First-principles data

| crystal | space group | system | theory | remark | formation energy relative to the most stable S site in the extreme Ni-rich limit, where a native defect has zero formation energy [eV] | formation energy relative to the most stable S site in the extreme Si-rich limit, where a native defect has zero formation energy [eV] | formation energy relative to the most stable S site, at the midpoint of the chemical potential range [eV] |
|---|---|---|---|---|---|---|---|
| NiSi | Pnma | added S atom, having taken the site of one Ni, which it pushed off | PBEsol | not checked against measurements; a host atom left its site as it relaxed | 3.40 | 1.84 | 2.36 |